Computed values

formula & symmetry & system & method & remark & theoretical band gap [eV] & experiment \\
\hline
Ni$_{2}$ZrS$_{4}$ & P3m1 & - & r2SCAN+rVV10 & - & 0.00 & - \\
NaCdOF & P4/mmm & - & hybrid DFT (HSE06) & - & 1.50 & - \\
Ca2SBr2 & P-3m1 & - & hybrid DFT (HSE06) & - & 4.52 & - \\
NaReSiO6 & P2/c & - & r2SCAN+rVV10 & - & 3.92 & - \\
SiF$_{4}$ & I$\bar{4}$3m & - & DFT (r2SCAN) & - & 8.90 & - \\
bixbyite Lu$_{2}$O$_{3}$ & - & no spin & DFT (r2SCAN) & - & 4.10 & Lu2O3 (Ia-3): band gap = 5.5 eV \\
PdSiS$_{3}$ & C2/m & start: r²SCAN & GW (G₀W₀@r2SCAN) & - & 2.29 & - \\
Mo$_{6}$Co$_{5}$Si$_{7}$ & Ama2 & - & DFT (r2SCAN) & - & 0.00 & - \\
CoMnO2(BO3) & P21/c & - & r2SCAN+U & - & 1.40 & - \\
BaCu$_{2}$S$_{2}$ & P$\bar{3}$m1 & - & DD-r2SCANH with spin-orbit coupling & - & 1.81 & BaCu2S2 (phase not stated): band gap = 2.3 eV \\
FePtSi$_{2}$ & Pmc2$_{1}$ & - & DFT (r2SCAN) & - & 0.00 & - \\
Y$_{2}$Pt$_{2}$Te$_{5}$ & Pna2$_{1}$ & no spin & r2SCAN+rVV10 & - & 0.59 & - \\
HoNiPb5 & P3 & - & DFT (r2SCAN) & 4f levels left out & 0.00 & - \\
As$_{2}$Te$_{3}$ & P6$_{3}$ & - & G0W0 with spin-orbit coupling & - & 1.36 & As2Te3 (C2/m): band gap = 1.0 eV (298 K) \\
LiMnAs & P4/nmm & - & hybrid DFT (HSE06) & - & 1.38 & - \\
AuGeNbO$_{5}$ & P2$_{1}$/c & - & DFT (r2SCAN) & - & 1.73 & - \\
BaMn$_{3}$S$_{4}$ & P3$_{1}$21 & - & hybrid DFT (HSE06) & - & 3.37 & - \\
SrCdHf$_{2}$O$_{6}$ & P4$_{2}$/nmc & - & DFT (r2SCAN) & - & 3.81 & - \\
SrHf$_{2}$CoP$_{4}$ & R3m & - & r2SCAN+rVV10 & - & 0.00 & - \\
Mo$_{3}$PtP$_{5}$ & Pnma & no spin & r2SCAN+rVV10 & - & 0.00 & - \\
AuNbN$_{2}$ & R$\bar{3}$m & - & hybrid DFT (HSE06) & - & 0.71 & - \\
Sc$_{2}$ZrFe$_{3}$Ge$_{3}$ & Pnma & - & DFT (r2SCAN) & - & 0.00 & - \\
KMgSb & P4/nmm & - & DD-r2SCANH with spin-orbit coupling & - & 2.19 & - \\
KBa$_{5}$Hf$_{4}$OsTcO$_{18}$ & P2/m & - & hybrid DFT (HSE06) & - & 1.81 & - \\
half-Heusler YNiBi & F$\bar{4}$3m & - & MS2 & - & 0.23 & - \\
Al$_{2}$TeS$_{4}$ & I4/m & - & r2SCAN+rVV10 & - & 1.94 & - \\
Fe$_{2}$Cr$_{2}$O$_{9}$ & C2/m & - & r2SCAN+U+rVV10 & - & 2.31 & - \\
BaIn$_{2}$ZrSe$_{6}$ & R$\bar{3}$m & - & DFT (r2SCAN) & - & 0.86 & - \\
ZrTa$_{2}$O$_{6}$ & P2$_{1}$/c & - & hybrid DFT (HSE06) & - & 1.23 & - \\
KTaO$_{2}$ & P6$_{3}$/mmc & - & r2SCAN+rVV10 & - & 1.56 & - \\
BiPa$_{2}$S$_{6}$ & C2/m & - & hybrid DFT (HSE06) & - & 0.00 & - \\
Hf$_{4}$CrC$_{3}$P$_{2}$ & P$\bar{3}$m1 & - & DFT (r2SCAN) & - & 0.00 & - \\